DFT results

When NiCuAl2 (#8) is calculated with DFT-PBE, the shortest distance between two atoms is 2.482 Å.

We ran DFT-PBE on Hf2WTiC4 (#12) and found that its shortest distance between two atoms is 2.190 Å.

We ran DFT-PBE on monoclinic CoGe (#12) and found that its shortest distance between two atoms is 2.377 Å.

When RuCoAl2 (#4) is calculated with DFT (LDA), the shortest distance between two atoms is 2.350 Å.

We ran DFT-PBEsol on TiNbGeSi3 (C2) and found that its shortest distance between two atoms is 2.542 Å.

When ZrTiO4 (#7) is calculated with DFT-PBEsol, the shortest distance between two atoms is 1.833 Å.

We ran DFT-PBE on CaGa2C2 (#10) and found that its shortest distance between two atoms is 1.980 Å.

When TiMoAl6 (#12) is calculated with DFT-PBE, the shortest distance between two atoms is 2.695 Å.